Simulation summary

| Crystal | Symmetry | System | Theory | Remark | Result | observed |
|---|---|---|---|---|---|---|
| willemite-II Si3N4 | I-43d | neutral Si vacancy, 28-atom cell, Si-rich | PBE+D3(BJ) | doubtful: it includes the strain energy of another functional's geometry | defect formation energy 10.52 eV | - |
| (0001)-oriented α-quartz silicon dioxide surface | - | film thickness 5.5 Å | PBE+D3(BJ) | - | ionisation energy 8.32 eV | SiO2 (amorphous): ionisation energy 9.4 eV |
| AlScO3 | C2/m | - | PBE | doubtful | m_e* 1.43 m₀ | - |
| (110)-oriented thortveitite-type indium germanate surface | C2/m, monoclinic | film thickness 10.6 Å | PBE | - | electron affinity (EA) 5.86 eV | - |
| KNa3Ta2Nb2O12 | P-4m2, tetragonal | - | LAK | doubtful: it includes the strain energy of another functional's geometry | E_f -2.91 eV/atom | - |
| FeAl2F9 | P-3m1, trigonal | - | SevenNet-0 (machine-learned potential) | - | elastic tensor component C44 81.94 GPa | - |
| HfWN2 | P-6m2, hexagonal | - | PBEsol | - | density of states within about 0.2 eV of the Fermi energy 0.168 states/eV per atom; average Fermi velocity 2.813 10⁵ m/s | - |
| (110)-oriented zinc-blende aluminum arsenide surface | - | film thickness 10.1 Å | HSE06@PBE | - | electron affinity (EA) 4.29 eV | AlAs (F-43m): electron affinity 3.5 eV (300 K) |
| (100)-oriented RuPdGeSi surface | P21, monoclinic | film thickness 14.4 Å | r2SCAN | - | γ_surf 1.39 J/m² | - |
| (110)-oriented LaPtGe surface | I41md, tetragonal | film thickness 4.6 Å | r2SCAN+rVV10 | - | density of states within about 0.2 eV of the Fermi energy 0.540 states/eV per atom | - |
| Cd4S3Te | P3m1, trigonal | - | PBEsol | - | a 4.235 Å; unit cell dimension c 13.89 Å | - |
| (11-20)-oriented NiFe surface | P-6m2, hexagonal | film thickness 6.2 Å | PBE | doubtful: it includes the strain energy of another functional's geometry | γ_surf 2.45 J/m² | - |
| Ag3Au2Bi | R32, rhombohedral | - | PET-OMat-S (machine-learned potential) | - | elastic tensor component C44 21.74 GPa; maximum zone-centre vibrational frequency of the computational cell 137.8 1/cm; energy of mixing ΔE_mix (reference states: Au5Bi and Ag5Bi, both in space group R32) -22.39 meV atom⁻¹ | - |
| (100)-oriented NaSn2 surface | Fmmm, orthorhombic | film thickness 9.3 Å | PBE | doubtful: it includes the strain energy of another functional's geometry | γ_surf 0.22 J/m² | - |
| Ge7S2SeTe4 | Cm, monoclinic | V_Ge^0 center (site 3 of 7), simulation box of 42 atoms | LDA | - | computed largest energy gap near the Fermi level 0.477 eV; computed highest occupied to lowest unoccupied eigenvalue gap 0.000 eV | - |
| MgCdZn3O5 | R3m, rhombohedral | - | SevenNet-0 (machine-learned potential) | - | Hill shear modulus 32.36 GPa; VRH Young's modulus 88.83 GPa; elastic tensor component C11 169.9 GPa; elastic tensor component C12 87.51 GPa; elastic tensor component C13 81.57 GPa; elastic tensor component C33 208.3 GPa | - |